compound	symmetry	theory	formation energy per atom [eV/atom]	experiment
ZrHfCaN$_3$	C2/m	PBEsol	-1.77	-
V$_6$BiLuLa$_4$O$_{24}$	F222	r²SCAN	-3.07	-
AlTlGe$_2$O$_6$	I4$_1$/a	r²SCAN	-2.05	-
RuKO$_3$	Pm$\bar{3}$m	r²SCAN	-1.36	-
Mn$_3$N	P6$_3$22	r²SCAN	-0.33	Mn3N (phase not stated): formation enthalpy = -31.2 kcal/mol (298 K)
MoYB$_4$	Pbam	r²SCAN	-0.68	-
Ga$_2$Cu$_2$Ba	I4/mmm	r²SCAN	-0.27	-
Mg2Zn5Al2O14H14Br4Cl2F4	P-1	r2SCAN+rVV10	-1.70	-
ReC	Pm$\bar{3}$m	r²SCAN	0.59	-
GaSrP	Pnma	r²SCAN	-0.68	-
AlMo$_2$Nb	Fm$\bar{3}$m	r²SCAN	-0.05	-
Ta$_2$Bi$_2$SrO$_9$	I4/mmm	r²SCAN	-2.58	-
Y$_2$Sr$_9$O$_{12}$	P$\bar{3}$m1	r2SCAN+rVV10	-3.23	-
La$_2$BaGeSe$_2$	P$\bar{3}$m1	HSE06	-1.84	-
ZrHf$_2$GeO$_8$	I$\bar{4}$2m	HSEsol	-3.24	-
ordered ZnSe$_{0.5}$S$_{0.5}$	R3m	r2SCAN+rVV10	-0.89	-